| crystal | case | functional | Q_Bader of O (ground state) [e] | Q_Bader of O (final state, incl. core-hole charge) [e] | increase in the adsorbate's Bader electron population with the core hole (an overestimate of the charge transfer) |
|---|---|---|---|---|---|
| pristine monoclinic HfO2(-111) | O atom (bonded to C, and to Hf of the surface; O-C 1.27 Å, O-surface Hf 2.17 Å) of intact adsorbed W(CO)6, coverage = 0.76/nm2 | r²SCAN on r²SCAN+rVV10 geometries | -1.23 | -0.74 | 0.26 |